DFT results

ordered Hf1.5Zr0.5Rh (space group P4/mmm); PET-OMAD-S (machine-learned potential); single-crystal elastic constant C44 62.68 GPa; Voigt-Reuss-Hill Poisson ratio ν_VRH 0.342; v_L (polycrystal) 3.980 km/s; aggregate shear-wave velocity V_S 1.949 km/s; Debye temperature Θ_D from the average sound velocity 246.8 K
Ba2SrS3 (space group Immm), (010) face, 9.3 Å thick film; HSEsol+SOC (remark: doubtful: it includes the strain energy of another functional's geometry); γ_surf 0.39 J/m^2
Mn3Si2 (space group R-3m); SCAN+rVV10 (remark: doubtful: it includes the strain energy of another functional's geometry); enthalpy of formation -0.16 eV atom⁻¹
SrPd3P (space group C2/m), neutral Pd_{Sr}, 30-atom supercell, elemental reference states; SevenNet-l3i5 (machine-learned potential); energy of formation 3.30 eV
MgI2 (space group P3m1), Te_{I} (site 3 of 6), 1 out of 24; SCAN+rVV10 (remark: doubtful: it includes the strain energy of another functional's geometry); energy of substitution 2.46 eV
ordered Mg0.2Cd0.2Hg0.6S (space group R3m); r2SCAN meta-GGA; m_e* 0.08 mₑ
SnGeTe3 (space group P-31m); rVV10; compression modulus 30 GPa
CsCl-type LaTl (space group Pm-3m); DFT-LDA; density of states within about 0.2 eV of the Fermi energy 0.960 states/eV per atom; average Fermi velocity 2.762 10⁵ m/s
NaHF2 (space group Pnnm), Hg_{Na}, 1 out of 8; PBE0; calculated maximum gap around the Fermi energy 3.840 eV; calculated ε(lowest unoccupied) − ε(highest occupied) 2.213 eV; net magnetic moment of the simulation cell (spin only) 1 μ_B; largest local spin magnetic moment μ_spin 0.526 μ_B
GaAl4PAs4 (space group P1); HSE06 hybrid DFT; calculated maximum gap around the Fermi energy 2.056 eV; calculated ε(lowest unoccupied) − ε(highest occupied) 2.056 eV
MgCd2Te3 (space group Cc), Ag substituting for Cd (site 2 of 2), 1 in 12; N12 (remark: doubtful: it includes the strain energy of another functional's geometry); energy of substitution 1.39 eV
ordered Hf0.5Ti0.5In0.5Al0.5 (space group P4mm), Zr_{Hf}, 1 out of 8; r2SCAN meta-GGA; density of states within about 0.4 eV of the Fermi energy 0.695 states/eV per atom